Calculated properties

Within PET-MAD-S 1.6 (machine-learned potential), CaPdTe in P-6m2 is found to have a K0 of 66 GPa.
Within PET-OMAD-S (machine-learned potential), RbScSe2 in P-3m1 is found to have a volume of 26.9 Å³ per atom.